{"compound": "B diffusion along the Σ5 (001) twist grain boundary in bcc W", "method": "r2SCAN meta-GGA", "remark": "this method missed its lab check", "energy change on segregation from the lowest-energy site in bulk W (negative if energetically favourable) [eV]": -4.51}